First-principles data

Nb2Mo3 in R-3m, at 4 GPa | r2SCAN+D3(BJ) | average volume per atom: 16 Å³/atom